Calculated properties

Q: What does r²SCAN+rVV10 with HSE06 band edges give for tetragonal CsAgO(100) grown on trigonal La₂O₃(0001)?
A: The ΔEv (film relative to the substrate) is 0.787 eV and the ΔEc (film relative to the substrate) is -1.75 eV.

Task: estimate the r²SCAN+rVV10 with HSE06 band edges result for monoclinic Sc₂Si₂O₇(110) grown on tetragonal InGaAs₂(100) [zincblende (110)].
Answer: ΔEv (film relative to the substrate) -3.65 eV and ΔEc (film relative to the substrate) 2.18 eV

Task: estimate the r²SCAN+rVV10 with HSE06 band edges result for cubic InSb(110) grown on orthorhombic BaB₂Se₆(001).
Answer: ΔEv (film relative to the substrate) 1.05 eV and ΔEc (film relative to the substrate) -1.45 eV

Q: What does r²SCAN+rVV10 with HSE06 band edges give for I4/mmm Ca4Bi2O(001) on P42/mnm FeF2(001)?
A: The ΔEv (film relative to the substrate) is 2.30 eV and the ΔEc (film relative to the substrate) is -0.483 eV.